diamond (C), Mn on C's site, charge +1, spin 1, about C3v symmetry, nucleus: C with 4 C at 1.51 to 1.55 Å, 2.56 Å from the atom with the most spin, mean of 12 alike by DD-PBE0 on HSE06 geometries -> isotropic ¹³C hyperfine coupling constant 10.7 MHz, b(¹³C) (where A∥ = a + 2b) 1.72 MHz, N↑ − N↓ in the atom's Voronoi cell 0.014 electrons
4H-SiC [P63mc], Al on Si's site next to Cl on C's site, 4H polytype, charge -1, spin 1/2, on the hexagonal site of C and the quasi-cubic site of Si, about C1 symmetry, nucleus: C with 4 Si at 1.84 to 1.90 Å, 1.84 Å from the atom with the most spin by DD-PBE0 on HSE06 geometries -> isotropic ¹³C hyperfine coupling constant 33.7 MHz, b(¹³C) (where A∥ = a + 2b) 1.81 MHz, N↑ − N↓ in the atom's Voronoi cell 0.031 electrons